Simulation summary

When the ligand transfer O* + SO2Cl2 → O-SO2Cl* + Cl*, which hands Cl to a top Zr atom (originally bonded to 6 O) on bare monoclinic ZrO2(-111) (1.33 nm² cell) is calculated with r2SCAN+rVV10, the Bader charge of the reacting Zr atom in the activated complex is 2.66 e, the Bader charge of the reacting O atom in the activated complex is -1.20 e, the Bader charge of the reacting S atom in the activated complex is 2.90 e and the Bader charge of the reacting Cl atom in the activated complex is -0.23 e.